HSE06 at r2SCAN's lattice predicts that a N-for-P substitution neighboring an O-for-P substitution (N(P)–O(P)) in cubic gallium monophosphide (charge 0, Cs symmetry) has an average O–Ga bond length (3 bonds of the defect O, 64-site supercell, single k-point) of 1.997 Å and an average N–Ga bond length (4 bonds of the defect N, 64-site supercell, single k-point) of 2.041 Å.